First-principles data

crystal; symmetry; theory; result
Tl2AgCuCl6; #139; r2SCAN+U+rVV10; "Cu quadrupolar coupling constant CQ (absolute value) 41.8 MHz; highest Cu NQR frequency 21.0 MHz"
TaCo3; #166; r2SCAN; "average Bader volume of Ta 12.4 Å^3; average Bader volume of Co 11.7 Å^3"